## MoGa31Sb24As8 [Cm]
r2SCAN+rVV10 results
K_0: 59 GPa

## Ca3ZnMnO6 [R-3c]
HSE06 results
calculated bandgap energy: 4.29 eV

## Hg5TeS4 [I-4m2], (001) face
r2SCAN+rVV10 results
surface energy per unit area: 0.25 J/m^2

## Pb8BiIn15O40 [Cm], (100) surface
r2SCAN results
surface energy per unit area: 0.91 J/m^2

## YMoO3 [Pnma], start: r²SCAN
DFT (r2SCAN) results
band gap of the r2SCAN starting point for G0W0: 1.64 eV

## PtAu [R-3m], (01-12) face
r2SCAN results
remark: on (01−12), next to Au and Pt
activation barrier E_a for N2(ads) dissociation calculated with the r2SCAN functional: 4.79 eV
r2SCAN N2(g) dissociative chemisorption barrier: 4.43 eV
adsorption energy ΔE_ads of N2 dissociated into neighboring fragments, calculated with r2SCAN: 3.49 eV
r2SCAN saddle-point energy for N2 dissociation: 4.434 eV

## SrSc7Cr8Te8O48 [P-1]
r2SCAN+U results
remark: the magnetic order is undecided
largest local moment: 2.38 μ_B
saturation magnetic polarisation J_s: 0.00 T
absolute spin polarisation at the Fermi level: 0.00 %
ferromagnetic stabilization energy relative to the lowest competing magnetic order: -4 meV per magnetic atom

## Nb3N [Pnma], Se in dilute solid solution
r2SCAN results
N-site substitutional solution enthalpy of Se: 1.34 eV
solution energy of Se on the N site at saturation: 3.20 eV
change in supercell volume on replacing one nitrogen atom with selenium: 15.2 Å³

## Ca2Ga2Se2S3 [P-3m1], (0001) face
r2SCAN results
E_vac − E_VBM: 5.89 eV

## GeSi3O8 [Immm]
r2SCAN results
heat of formation: -2.58 eV atom⁻¹

## InI2Br [P1], (010) surface
r2SCAN+rVV10 results
surface energy per unit area: 0.21 J/m^2

## Sc2MoO6 [P321], (10-10) face
PET-MAD, on structures that it relaxed and DFT didn't results
remark: on (10−10), C next to Sc, H to O and Sc
dissociative adsorption barrier of gas-phase CH4 (MLIP, on MLIP-relaxed structures): 0.84 eV
dissociation barrier of adsorbed CH4 (MLIP, on MLIP-relaxed structures): 1.13 eV
transition-state energy E_TS for dissociative adsorption of CH4 (ML force field for both relaxation and energies): 0.84 eV

## Nb3SeS3 [P63/m]
r2SCAN+D4 results
V/N: 20.4 A^3/atom

## Hf3Au4 [I4/mmm]
r2SCAN results
V/N: 18.9 A^3/atom

## niobium dioxide [I41/a], spin polarisation off
r2SCAN results
modulus of rigidity: 89 GPa
elastic modulus: 236 GPa
measured: NbO2 (tetragonal, I41/a): shear modulus = 97.7 GPa (298 K, Hill average from single-crystal constants, ultrasonic pulse)

## Pt2Mo-type MoNi2
r2SCAN results
V/N: 12.0 A^3/atom

## Cd2ZnS3 [Cmc21], (110) face
band alignment in G0W0 (on r2SCAN's bands) results
ionisation energy of the most stable surface (G₀W₀): 7.23 eV
electron affinity from one-shot GW: 4.48 eV

## SrPd2In [Pna21]
r2SCAN+rVV10 results
K_0: 82 GPa

## Ti5TaN6 [C2/m], Si in dilute solid solution
r2SCAN results
N-site substitutional solution enthalpy of Si: 4.37 eV
solution energy of Si on the N site at saturation: 5.23 eV
change in supercell volume on replacing one nitrogen atom with silicon: 12.4 Å³

## Ag2HgGeTe2S2 [C2], (101) face, slab: large
the study of adsorption in HSE06 (starting from r2SCAN+rVV10's structures) results
HSE06 adsorption energy of CO: -0.17 eV

## Zn3P2S8 [P-4n2], (110) face
r2SCAN results
remark: may be polar
surface energy per unit area: 0.43 J/m^2

## NaPO2NH [R-3]
HSE06 results
calculated bandgap energy: 6.90 eV

## Cd7BeIn16Br32 [C2/m]
HSEsol results
calculated electronic band gap E_g with SOC included: 2.45 eV
density: 4.91 g/cc
E_compound − E_competing phases: 36 meV per atom

## lead palladium oxide [Imma]
r2SCAN results
modulus of rigidity: 22 GPa
elastic modulus: 60 GPa

## 1T-ZrTe2 [P-3m1]
r2SCAN results
density: 5.89 g/cc
cohesive energy E_c: 4.48 eV atom⁻¹
Fermi-level density of states: 0.142 per eV per atom
measured: density = 6.38 g/cm³, cohesive energy = 4.58 eV per atom (heats of formation)

## ErPt2Si2 [P4/nmm], (101) face
r2SCAN results
surface energy per unit area: 1.47 J/m^2

## α-divanadium carbide, bromine interstitial
r2SCAN results
remark: with the framework broken
Br binding energy (one added atom): -4.62 eV

## BaP2 [P21/c]
r2SCAN results
modulus of rigidity: 23 GPa
elastic modulus: 57 GPa

## GaAlBi2 [I-42d]
r2SCAN+rVV10 results
remark: with spin-orbit coupling
E_compound − E_competing phases: 49 meV per atom

## ZrFe3Co3Ga6 [P-1]
r2SCAN results
K_0: 139 GPa

## CsCd(NO3)Cl2 [P63/mmc]
r2SCAN+rVV10, averaged at 300 K results
direction-averaged hole mass: 26.48 m_e

## RbAg3Al2 [Cmcm]
r2SCAN results
modulus of rigidity: 24 GPa
elastic modulus: 60 GPa